Simulation summary

Crystal, Case, Functional, Remark, Energy required to fully detach neutral H without re-optimisation of any atomic positions [eV]
hydroxylated m-HfO2(001) (7.6 bridging OH nm⁻²), "recoil ejection of H from the surface, momentum imparted along the outward normal to the topmost atom, H, held to the surface by 1 H-O bond, 1.06 nm² surface cell at 0 K", r2SCAN+rVV10 on r2SCAN geometries, not checked against measurements, 5.15